First-principles data

gas-phase dissociative electron attachment e⁻ + 1,4-C6H4F2 → C6H4F (SMILES Fc1cc[c]cc1) + F⁻, parent molecule: 1,4-difluorobenzene by B2GP-PLYP-D3(BJ)//ωB97X-D3(BJ) (remark: not checked against measurements) → thermochemical threshold Eth(0 K) 2.04 eV